Simulation summary

## low-density amorphous InGaZnO4 (5.53 g/cm³), O atom (bonded to 3 In and 1 Zn; 3.16 Å from the defect) at an O vacancy holding two H (charge 0; as two H on metals; the missing O was bonded to 3 In and 1 Ga; nearest metals Ga at 1.9 Å, In at 2.3 Å, In at 2.4 Å, In at 2.8 Å and In at 3.6 Å)
r2SCAN results
remark: not checked against measurements; a learned potential made the glass; includes a lasting rearrangement of the glass; with the core hole its sign may differ
O 1s BE shift (initial state only) vs. mean O BE of the defect-free film: -0.41 eV
O 1s binding energy shift without final-state effects, relative to the same atom in the absence of the defect: -0.07 eV

## Pca21-phase HfO2 with yttrium on 6.25% of its cation sites, 1.56% of its O sites vacant to compensate and a further 1.56% vacant without compensation, no applied stress, one SQS realization with cell contents Hf30Y2O62
r2SCAN+rVV10 results
remark: not checked against measurements
VRH bulk modulus: 217 GPa
Hill average of the shear modulus, μ_H: 108 GPa